crystal & space group & theory & remark & bulk over shear modulus & longitudinal sound speed [km/s] & transverse sound speed [km/s] & mean sound speed [km/s] & Debye temperature [K] & minimum lattice thermal conductivity [W/(m K)] \\
\hline
Cu$_{2}$AuGeSe$_{4}$ & I$\bar{4}$2m, no. 121 & r2SCAN & metallic, and in good metals electrons carry most of the heat & 3.48 & 3.82 & 1.74 & 1.96 & 208 & 0.51 \\
CsTl & Fddd, no. 70 & r2SCAN & - & 1.93 & 1.72 & 0.95 & 1.06 & 87 & 0.15 \\
GdPt$_{2}$Sn & P6$_{3}$/mmc, no. 194 & r2SCAN & metallic, and in good metals electrons carry most of the heat & 2.67 & 3.90 & 1.95 & 2.19 & 238 & 0.58 \\
Hf$_{4}$InC$_{3}$ & P6$_{3}$/mmc, no. 194 & r2SCAN & metallic, and in good metals electrons carry most of the heat & 1.32 & 5.41 & 3.32 & 3.67 & 442 & 1.1 \\
Ca$_{2}$InGaS$_{5}$ & Cmc2$_{1}$, no. 36 & r2SCAN & - & 2.60 & 4.63 & 2.34 & 2.62 & 280 & 0.67 \\
CaAg$_{3}$Ni$_{4}$O$_{12}$ & Im$\bar{3}$, no. 204 & r2SCAN+U & metallic, and in good metals electrons carry most of the heat & 1.98 & 6.75 & 3.71 & 4.13 & 572 & 1.7 \\
cubic magnesium hexafluorozirconate & - & r2SCAN & - & 2.06 & 6.69 & 3.63 & 4.05 & 479 & 1.2 \\
PdSeO$_{3}$ (palladium selenite) & Pnma, no. 62 & r2SCAN & - & 1.09 & 3.69 & 2.37 & 2.61 & 323 & 0.81 \\